Simulation summary

According to LAK ΔSCF on r2SCAN geometries, an O atom (bonded to 4 Al at 1.78 to 2.16 Å; 5.2 Å into the amorphous Al2O3 from the electrode's outer plane) in a stack of non-crystalline Al2O3 confined between the (001) faces of two TaN electrodes (remark: atoms' shifts narrowly missed their lab check; one small model of the interface; the stack has a lower, rebuilt form; the shift's zero is unsure by a few tenths of an eV) has a core-level O 1s binding-energy shift (relative to the mean line 3 to 5.5 Å from the metal in the amorphous Al2O3) of 0.56 eV.
At the r2SCAN ΔSCF on HSE06 geometries level, an O atom (bonded to 1 Zr at 1.93 Å and 1 Hf at 1.94 Å with an angle of 126°; 2.5 Å from the defect's centre; 0.5 Å into the orthorhombic Hf0.5Zr0.5O2 from the interface) at an O vacancy (charge 0; 3.0 Å into the orthorhombic Hf0.5Zr0.5O2 from the interface) in a stack of orthorhombic Hf0.5Zr0.5O2(100) on amorphous SiO2 (remark: atoms' shifts narrowly missed their lab check; one small model of the interface; the alloy is an ordered stand-in) shows a core-level O 1s binding-energy shift (relative to the same atom without the defect) of -0.07 eV.
According to LAK ΔSCF on r2SCAN geometries, an O atom (of a hydroxyl; neighbours Zn at 1.94 Å (which has 4 O), In at 2.07 Å (6 O); H at 1.001 Å; 1.0 Å from the defect) at interstitial H (charge +1; as a hydroxyl; nearest metals Zn at 2.4 Å, Zn at 2.5 Å, In at 2.6 Å, In at 2.9 Å and Zn at 2.9 Å) in a-InZnO (In:Zn = 1:3) (remark: a learned potential made the glass; includes a lasting rearrangement of the glass; without the cell's charged background, about 0.2 eV higher per unit of positive charge) has a core-level O 1s binding-energy shift (relative to its element's mean in the defect-free film) of 0.94 eV.
According to HSE06 ΔSCF, an O atom (bonded to 3 Al at 1.75 to 1.89 Å; 4.4 Å from the defect's centre; 1.0 Å into the amorphous Al2O3 from the interface) at an O vacancy (charge +2; 1.0 Å into the amorphous Al2O3 from the interface) in a stack of amorphous Al2O3 layer on beta-Ga2O3(-201) (remark: atoms' shifts narrowly missed their lab check; one small model of the interface; the glass has partly ordered) has a core-level O 1s binding-energy shift (relative to the same atom without the defect) of 1.47 eV.
According to r2SCAN ΔSCF, the (F_O–Mg_Al) defect complex in rhombohedral perovskite LaAlO3 (charge 0, atom: O with 1 Al at 1.85 Å, 1 Mg at 1.99 Å and 4 La at 2.46 to 2.91 Å, 2.0 Å from the defect) (remark: such values missed their lab check) has a core-level O 1s binding-energy shift (relative to the perfect crystal) of -0.34 eV, an initial-state part of the O 1s shift (relative to the perfect crystal) of -0.33 eV and a final-state (screening) part of the O 1s shift (relative to the perfect crystal) of -0.01 eV.
According to HSE06 ΔSCF on r2SCAN geometries, an O atom (neighbours Ga at 1.86 Å (which has 4 O), In at 2.13 Å (5 O), In at 2.14 Å (6 O); 3.25 Å from the defect) at an O vacancy (charge +2; the missing O was bonded to 2 In and 1 Ga; nearest metals In at 2.1 Å, In at 2.4 Å, Ga at 2.8 Å, Ga at 3.1 Å and Zn at 3.3 Å) in amorphous In-Ga-Zn-O (In:Ga:Zn = 2:3:1) (remark: not checked against measurements; a learned potential made the glass; includes a lasting rearrangement of the glass; without the cell's charged background, about 0.2 eV higher per unit of positive charge) has a core-level O 1s binding-energy shift (relative to its element's mean in the defect-free film) of -0.45 eV.
According to r2SCAN ΔSCF on HSE06 geometries, an O atom (bonded to 1 Al at 1.81 Å, 1 Ga at 1.97 Å and 1 In at 2.15 Å; 5.0 Å from the defect's centre; 0.2 Å into the amorphous Al2O3 from the interface) at an O vacancy (charge +2; at the interface) in a stack of cation-terminated In0.5Ga0.5As(001) capped with Al2O3 (remark: atoms' shifts narrowly missed their lab check; one small model of the interface; the alloy is an ordered stand-in; not converged with the cell's size) has a core-level O 1s binding-energy shift (relative to the mean line inside the amorphous Al2O3 without the defect) of -0.32 eV.
At the r2SCAN ΔSCF on HSE06 geometries level, an O atom (bonded to 4 Hf at 2.03 to 2.32 Å; 2.5 Å from the defect's centre; 3.3 Å into the amorphous HfO2 from the interface) at an O vacancy (charge 0; 4.4 Å into the amorphous HfO2 from the interface) in a stack of all-amorphous HfO2-on-In3GaZn2O8 stack (remark: atoms' shifts narrowly missed their lab check; one small model of the interface) shows a core-level O 1s binding-energy shift (relative to the mean line inside the amorphous HfO2 without the defect) of 0.05 eV.
According to r2SCAN ΔSCF on HSE06 geometries, an O atom (bonded to 1 O at 1.45 Å and 2 Al at 1.93 to 1.99 Å; 2.8 Å from the defect's centre; 2.2 Å into the amorphous Al2O3 from the interface) at interstitial O (charge 0; 1.4 Å into the amorphous Al2O3 from the interface) in a stack of all-amorphous Al2O3-on-InGaZn4O7 stack (remark: atoms' shifts narrowly missed their lab check; one small model of the interface; includes a wider rearrangement of the stack; atoms move off their sites) has a core-level O 1s binding-energy shift (relative to the same atom without the defect) of 2.43 eV.
According to PBEsol ΔSCF on r2SCAN+rVV10 geometries, an O atom (in C3NiO3; bonded to C, and to W of the surface; one of 2 alike) of the adsorbed product of the step Ni(CO)4 → Ni(CO)3* + CO* on clean W(110) (adsorbed at an areal density of 0.88/nm²) (remark: not checked against measurements; the product may have lower forms) has a core-level O 1s binding-energy shift (relative to O bonded to C in gaseous Ni(CO)4, after adding the adsorbate-free surface's work function) of -4.49 eV.
At the r2SCAN ΔSCF level, an O atom (neighbours In at 2.07 Å (which has 4 O), In at 2.14 Å (5 O), In at 2.17 Å (5 O); 2.42 Å from the defect) at an O vacancy (charge 0; the missing O was bonded to 4 In; nearest metals In at 1.8 Å, In at 2.0 Å, In at 2.4 Å, In at 2.7 Å and In at 3.9 Å) in amorphous In-Ga-Zn-O (In:Ga:Zn = 10:1:1) (remark: not checked against measurements; a learned potential made the glass) shows a core-level O 1s binding-energy shift (relative to its element's mean in the defect-free film) of 0.08 eV.
At the r2SCAN ΔSCF on r2SCAN+rVV10 geometries level, an O atom (bonded to H and C; donating an H bond to O) of intact adsorbed acetylacetone (enol) on bare (010) face of beta-Ga2O3 (adsorbed at an areal density of 0.73/nm²) (remark: not checked against measurements; the surface is metastable, as it has a lower form; at best metastable, as a reacted form is lower; a bond of the surface opens) shows a core-level O 1s binding-energy shift (relative to O bonded to H and C in gaseous Hacac) of -1.32 eV, an initial-state part of the O 1s shift (relative to O bonded to H and C in gaseous Hacac) of -0.51 eV and a final-state (screening) part of the O 1s shift (relative to O bonded to H and C in gaseous Hacac) of -0.81 eV.
At the r2SCAN ΔSCF level, an O atom (neighbours Zn at 2.00 Å (which has 3 O), In at 2.11 Å (6 O), In at 2.20 Å (6 O), Zn at 2.38 Å (4 O); 2.7 Å from the defect) at an O vacancy holding two H (charge 0; as two H on metals; the missing O was bonded to 2 In and 2 Zn; nearest metals In at 2.1 Å, Zn at 2.2 Å, Zn at 2.4 Å, In at 2.8 Å and Zn at 3.0 Å) in amorphous In-Zn oxide (In:Zn = 1:2) (remark: not checked against measurements; a learned potential made the glass; includes a lasting rearrangement of the glass) shows a core-level O 1s binding-energy shift (relative to its element's mean in the defect-free film) of -0.36 eV.
According to r2SCAN ΔSCF, the (B_Be–B_Be) defect complex in α-BeO (charge 0, atom: O with 1 B at 1.40 Å and 2 Be at 1.57 to 1.58 Å, 1.4 Å from the defect) (remark: such values missed their lab check) has a core-level O 1s binding-energy shift (relative to the perfect crystal) of -0.69 eV, an initial-state part of the O 1s shift (relative to the perfect crystal) of -0.68 eV and a final-state (screening) part of the O 1s shift (relative to the perfect crystal) of -0.01 eV.
According to HSE06 ΔSCF, an O atom (bonded to 3 Zr at 2.06 to 2.11 Å; 3.5 Å from the defect's centre; 4.9 Å into the amorphous ZrO2 from the interface) at interstitial H (charge +1; 5.1 Å into the amorphous ZrO2 from the interface) in a stack of all-amorphous ZrO2-on-Al2O3 stack (remark: atoms' shifts narrowly missed their lab check; one small model of the interface; includes a wider rearrangement of the stack) has a core-level O 1s binding-energy shift (relative to the mean line inside the amorphous ZrO2 without the defect) of 0.13 eV.
At the r2SCAN ΔSCF on HSE06 geometries level, an O atom (bonded to 3 Al at 1.87 to 1.90 Å; 5.0 Å from the defect's centre; 4.5 Å into the amorphous Al2O3 from the other interface) at an O vacancy (charge +2; 6.7 Å into the amorphous Al2O3 from the interface) in a stack of Al2O3/Si(001) interface (remark: atoms' shifts narrowly missed their lab check; one small model of the interface; includes a wider rearrangement of the stack; atoms move off their sites) shows a core-level O 1s binding-energy shift (relative to the mean line inside the amorphous Al2O3 without the defect) of 0.80 eV.
At the LAK ΔSCF on r2SCAN geometries level, an O atom (bonded to 3 Hf at 2.02 to 2.13 Å; 2.7 Å from the defect's centre; 4.5 Å into the monoclinic HfO2(010) from the electrode's outer plane) at interstitial C (2.1 Å into the monoclinic HfO2(010) from the electrode's outer plane) in a stack of TiN(001)/monoclinic HfO2(010)/TiN(001) capacitor (remark: atoms' shifts narrowly missed their lab check; one small model of the interface; the stack has a lower, rebuilt form; includes a wider rearrangement of the stack; atoms move off their sites) shows a core-level O 1s binding-energy shift (relative to the same atom without the defect) of -1.23 eV.
At the r2SCAN ΔSCF level, the O atom (of those within 4 Å) whose 1s level changes most at an O vacancy (charge 0) in amorphous In-Ga-Zn-O (In:Ga:Zn = 4:2:3) (remark: not checked against measurements; a learned potential made the glass; some sites may ionize in a larger cell; some sites include a lasting rearrangement of the glass) shows a core-level O 1s binding-energy shift (relative to its element's mean in the defect-free film, mean over the 4 sites where it's bonded to 1 In, 1 Ga and 1 Zn) of -0.43 eV.
At the PBEsol ΔSCF on HSE06+D3(BJ) geometries level, an O atom (bonded to 1 H at 0.98 Å and 2 Al at 1.78 to 1.94 Å; bonded to the added H; 1.1 Å into the amorphous Al2O3 from the interface) at a regular Sn-Al bond with added H (charge +1; 0.3 Å into the SnO from the interface) in a stack of amorphous-Al2O3/SnO(001) stack (remark: atoms' shifts narrowly missed their lab check; one small model of the interface; the passivant doesn't stay bonded at the defect; the named bond stays whole, and another breaks) shows a core-level O 1s binding-energy shift (relative to the same atom without the defect) of 1.62 eV, an initial-state part of the O 1s shift (relative to the same atom without the defect) of 1.48 eV and a final-state (screening) part of the O 1s shift (relative to the same atom without the defect) of 0.14 eV.
According to r2SCAN ΔSCF, an O atom (neighbours Zn at 1.93 Å (which has 4 O), Zn at 1.96 Å (4 O), In at 2.03 Å (5 O); 3.91 Å from the defect) at an O vacancy holding one H (charge +1; as H on metal; the missing O was bonded to 1 In and 2 Zn; nearest metals Zn at 1.9 Å, Zn at 1.9 Å, In at 2.8 Å, Ga at 3.2 Å and Ga at 3.4 Å) in amorphous In-Ga-Zn oxide (In:Ga:Zn = 1:1:2) (remark: not checked against measurements; a learned potential made the glass; without the cell's charged background, about 0.2 eV higher per unit of positive charge) has a core-level O 1s binding-energy shift (relative to its element's mean in the defect-free film) of -0.19 eV.
According to r2SCAN ΔSCF on HSE06 geometries, an O atom (bonded to 2 Si at 1.62 to 1.64 Å with an angle of 167°; 5.4 Å from the defect's centre; 0.5 Å into the amorphous Si4O5N2 from the interface) at an N vacancy (charge 0; spin moment 1 μB; 1.6 Å into the amorphous Si4O5N2 from the interface) in a stack of Si4O5N2/Si(001) interface (remark: atoms' shifts narrowly missed their lab check; one small model of the interface; the mean of any spin-split line; the carrier is trapped on other atoms nearby) has a core-level O 1s binding-energy shift (relative to the mean line inside the amorphous Si4O5N2 without the defect) of -0.94 eV.
At the HSE06 ΔSCF on r2SCAN+rVV10 geometries level, an O atom (bonded to N and Si of the surface) of adsorbed atomic O on a-Si2N2O with 1.7 NH2/nm², 3.4 OH/nm² and 3.4 NH/nm² (adsorbed at an areal density of 0.85/nm²) (remark: not checked against measurements; one small patch, and a learned potential made the glass; the surface is metastable, as it has a lower form; a bond of the surface opens) shows a core-level O 1s binding-energy shift (relative to O bonded to 2 H in gaseous H2O) of -2.76 eV.
According to r2SCAN ΔSCF on HSE06 geometries, an O atom (bonded to 1 Al at 1.90 Å and 2 Ge at 1.90 to 1.91 Å; 4.2 Å from the defect's centre; 0.6 Å into the amorphous Al2O3 from the interface) at a Ge dangling bond (backed by three Ge) with N in place of the Ge (charge 0; 1.2 Å into the Ge from the interface) in a stack of Al2O3/Ge(001) interface (remark: atoms' shifts narrowly missed their lab check; one small model of the interface) has a core-level O 1s binding-energy shift (relative to the same atom without the defect) of -0.03 eV.
According to HSE06 ΔSCF on r2SCAN geometries, Ge on La's site next to interstitial H in hexagonal La2O3 (P-3m1) (charge +2, atom: O with 1 H at 0.98 Å, 5 La at 2.55 to 2.86 Å and 1 O at 2.80 Å, 1.0 Å from the defect) (remark: such values missed their lab check) has a core-level O 1s binding-energy shift (relative to the same site in the perfect crystal) of 2.67 eV and a core-level O 1s binding-energy shift (relative to the mean over O's sites in the perfect crystal) of 2.40 eV.